Simulation summary

## zinc-blende CdTe (F-43m, no. 216), F at the Te position neighboring a Cd vacancy defect (F_Te–Vac_Cd), charge -1, atom: Te with 3 Cd at 2.77 to 2.79 Å, 2.5 Å from the defect
r²SCAN ΔSCF results
remark: such values missed their lab check, which had only other elements
Te 3d core-level shift relative to the perfect crystal: -0.74 eV
initial-state contribution to the Te 3d core-level shift relative to the perfect crystal: -0.75 eV
final-state term of the Te 3d CLS (referenced to the defect-free bulk): 0.01 eV

## dissociation of adsorbed Rh(CH3C(O)CHC(CH2)O)(C2H4)2 into adsorbed Rh(C2H4)2 and adsorbed CH3C(O)CHC(CH2)O on Rh(100)
harmonic transition-state theory on rev-vdW-DF2 results
remark: this method missed its lab check on barriers; the barrier may be too low, as DFT didn't follow the whole path; the saddle is mainly another motion than the bond's breaking
log10 of the forward rate coefficient in s⁻¹ at 200 °C: 7.0
log10 of the forward rate coefficient in s⁻¹ at 300 °C: 8.0
log10 of the forward rate coefficient in s⁻¹ at 400 °C: 8.6
log10 of the reverse rate constant in s⁻¹ at 300 °C, per site at unit coverages: 3.0

## reaction Ru(acac)3* → Ru(CH3C(O)CC(CH3)O)(acac)2* + H* on Al-terminated RuAl(100) precovered with 1.9 CH3CH(CH2)CH3 per nm², 1.61 nm² cell, acac: acetylacetonate
harmonic transition-state theory on rev-vdW-DF2 results
remark: this method missed its lab check on clean surfaces' barriers; any barrier to entering the layer is left out; may be too fast, as any rise to the separated fragments isn't counted
log10 of the reactive sticking coefficient at 300 °C, neglecting site blocking by the layer: 0.0

## ScAl intermetallic (Pm-3m, no. 221), unsupported (110) film with a thickness of 3.1 nm, made, thickness of 13 atomic planes
r2SCAN meta-GGA results
remark: this method missed its lab check on elements' work functions
workfunction ϕ: 3.64 eV

## wurtzite GaN with Mg on 12.5% of the cation sites and Sn on 12.5% of the cation sites, stress-free, one quasi-random Ga36Mg6Sn6N48 cell, single domain
DFT-LDA results
remark: not checked against measurements
e33: 1.09 C m⁻²
e31: -0.53 C m⁻²
e15: -0.36 C m⁻²
substrate-clamped piezoelectric coefficient (e31,f): -0.86 C m⁻²

## Zn2SiO4 (amorphous), reaction Zn-O + HCl → Zn-Cl + H-O of one molecule with one Zn-O bond, at one 3.36 Å bond chosen for a low-lying TS, where the attacked Zn has 3 O neighbors and the leaving O has 1 Si and 2 Zn, at 64°, 113° and 139° to the bond
PBE0-D3(BJ) on r²SCAN+rVV10 geometries results
remark: the same calculation in r2SCAN+rVV10 missed its lab check on reaction energies; a learned potential made the glass; other bonds change too; the search is unsure in glasses with a metal; the molecule falls apart with no barrier; the attacked bond doesn't fully break; counted from a lower form of the glass
overall reaction energy from the free gas molecule and guest-free glass to the product (negative if downhill): -2.01 eV

## B diffusion along the coherent interface of Rh(111) with Ru(0001), near-coincidence match 1:1, rotated through 0°, Ru layer strained in plane by -0.6% and -0.6%
RPBE results
remark: the same calculation in r2SCAN missed its lab check; an idealized interface
segregation energy relative to the most stable site in bulk Rh (negative = favourable): -0.08 eV

## rearranged form of fluorinated α-Al2O3(1-102), with terminal F and bridging F, after replacing 4.9 O per nm² by 2 F each, 1.22 nm² supercell
r²SCAN+rVV10 results
remark: a rebuilt layer, which a real surface needn't reach
mean Bader charge of added F bonded to 2 Al: -0.89 e
mean F-Al bond length for added F bonded to 2 Al: 1.833 Å

## silicon-rich hydrogenated amorphous silicon nitride (SiN:H) with 13% H (modelled as Si52N56H16), reaction Si-Si + H2 → Si-H + H-Si of one molecule with one Si-Si bond, at one 2.26 Å bond picked for a low transition state, with the attacked Si bonded to 3 N and 1 Si, and the leaving Si to 3 N and 1 Si at angles of 96°, 109° and 122° to the bond
r²SCAN on r²SCAN+rVV10 geometries results
remark: not checked against measurements; the glass is a bond-switching model
relative energy ΔE of the reactant complex (free gas + empty glass = 0): -0.04 eV

## fluorine interstitial defect in a-Ga-Zn-O, Ga/Zn = 5/1, E_F at the CBM, referenced to ½F2
r2SCAN meta-GGA results
remark: a learned potential made the glass; not checked against measurements
σ(E_f) over sites, q = -1: 0.18 eV

## H3O⁺-mediated Si–O bond hydrolysis in SiF3–OSiH3 (SiO2 cluster model) in aqueous solution, associative path, 1 extra explicit water, 1 M etchant
DLPNO-CCSD(T)/CBS//B3LYP-D4 plus ωB97M-V/SMD solvation results
remark: this method missed its lab check; with so few waters the separated reactants lie too high, so the etchant seems too reactive
reactant-complex free energy at 25 °C, referenced to the free reactants: 34.9 kJ mol⁻¹
free energy of the Si–O bond-forming transition state TS1 relative to the isolated reactants at 25 °C: 84.1 kJ mol⁻¹
free energy of intermediate 1 (adduct) at 25 °C with respect to the separated reactants: 77.3 kJ mol⁻¹
TS2 free energy vs. free reactants (2 H transfers, 25 °C): 109.3 kJ mol⁻¹
relative Gibbs energy of the post-reaction complex (25 °C, separated reactants as zero): 59.7 kJ mol⁻¹

## gaseous MnEt(CO)5⁺, doublet, cation of: pentacarbonyl(ethyl)manganese
ωB97X-D3(BJ) results
Hirshfeld spin population per carbonyl ligand (minimum value): -0.02
maximum net Hirshfeld spin population (α − β) on one metal-bound CO: 0.04

## Mo3Si (Pm-3n), Rh on Mo's site, rich limits set by the pure elements or spontaneous vacancies, ignoring other compounds
PBEsol on r²SCAN geometries results
remark: not checked against measurements
dissolution energy of Rh from bulk Rh (Mo-rich): 0.72 eV
dissolution energy of Rh from bulk Rh (Si-rich): 0.22 eV

## fluorinated β-Ga2O3(010), with 11.6 F per nm², ligand transfer F* + SiCl2(CH3)2 → Cl* + SiFCl(CH3)2, which hands Cl to a top Ga atom (originally bonded to 3 F and 2 O), 1.37 nm² cell
RPBE//r²SCAN+rVV10 results
remark: not checked against measurements; the ligand ends on another atom; the surface is metastable, as it has a lower form
energy change from the most tightly bound state found to the separated products: -0.14 eV

## O_i defect in amorphous In-Ga-Zn oxide, cation ratio In:Ga:Zn = 2:1:1, at the position where it settles into a peroxide moiety at charge 0, one O threefold coordinated by In at 2.25, 2.27 and 2.28 Å, the other twofold at 2.15 and 2.59 Å
HSE06 hybrid DFT results
remark: a learned potential made the glass; not checked against measurements, and a related check on crystals missed; a single hole may be bound too weakly; one site in one model; a lower form of another sort isn't counted
correlation energy U: -0.56 eV

## reaction 7 Ti5Si3(s) + SiH3N(CH3)2(g) → 11/2 Ti5Si4(s) + 9/2 TiH2(s) + 2 TiC(s) + TiN(s)
optB88-vdW//rev-vdW-DF2 results
remark: not checked against measurements
E_elec(products) − E_elec(reactants): -10.10 eV
free energy of reaction, ΔG_r, at 200 °C and a partial pressure of 1 bar for each gas: -8.92 eV
free energy of reaction, ΔG_r, at 300 °C and a partial pressure of 1 bar for each gas: -8.58 eV
free energy of reaction, ΔG_r, at 400 °C and a partial pressure of 1 bar for each gas: -8.24 eV